Calculated properties

Q: What does optB88-vdW//rev-vdW-DF2 give for HCOOH adsorbed on Ru(0001) precovered with 1.3 dmpd per nm² (1.59 nm² cell, dmpd: 2,4-dimethylpentadienyl) (remark: the same calculation in rev-vdW-DF2 missed its lab check on clean surfaces; the clean surface's cell may differ in width)?
A: The change in adsorption energy relative to the clean surface (positive = weaker binding) is -0.05 eV.